| formula | space group | system | method | result |
|---|---|---|---|---|
| scandium aluminate (ScAlO3) | #12 | uniaxial strain ε = -1% along [010] | MACE-MPA-0 (machine-learned potential) | E(ε) − E(0) 0.959 meV atom⁻¹; uniaxial stress (tension positive) -2.907 GPa |
| ordered Ge0.75Si0.25O2 | #10 | (100) plane strained biaxially by +2% | PET-MAD-S 1.6+D3(BJ) (machine-learned potential) | E(ε) − E(0) 10.34 meV atom⁻¹; half-trace of the in-plane stress tensor (compression negative) 9.238 GPa |